Compound, Space group, System, Theory, Remark, Energy relative to the Pm-3m structure [meV/atom]
PbHfS3, R3m, -, DFT (PBEsol), -, -112.0
cubic SrHfO3, -, Pmmm initial structure, WC, -, 0.00
cubic perovskite SmNiO3, -, starting from the P4/mmm structure, rVV10+U+SOC, doubtful: it includes the strain energy of another functional's geometry, -0.03
LaSb, F-43m, -, HSE12, doubtful: it includes the strain energy of another functional's geometry, 228.6
Pd3Al, I4/mmm, -, N12-SX, doubtful: it includes the strain energy of another functional's geometry, 4.60
UAs, Fm-3m, -, HSE06 hybrid DFT, doubtful, -256.1
Au3Cu, P6_3/mmc, -, LAK, doubtful: it includes the strain energy of another functional's geometry, 2.97
hcp Si, P6_3/mmc, -, PET-OMAD-S (machine-learned potential), doubtful: it includes the strain energy of another functional's geometry, 133.1